Simulation summary

- LaHf$_{2}$TaO$_{8}$ in I-4: PBE (remark: doubtful) CBM effective mass 1.57 m_0
- InGaNAs in Pmm2: MACE-MPA-0 (machine-learned potential) (remark: doubtful: it relaxed to a cell whose proportions differ from the given one's by over 8%) G$_{Hill}$ 21.67 GPa, Hill Young's modulus E$_{H}$ 59.32 GPa, Poisson's ratio ν$_{H}$ in the Hill approximation 0.369, Vickers hardness H$_{V}$ from an empirical formula 3.272 GPa, polycrystalline longitudinal sound velocity 4.175 km s⁻¹, polycrystalline transverse sound velocity 1.904 km s⁻¹
- Dy2V5Rh3 in Ibam: PBE atomic volume 17.8 Å³/atom
- MgTaO$_{3}$ in Pm-3m: CHGNet 0.3.0 (machine-learned potential) atomic volume 12.9 Å³/atom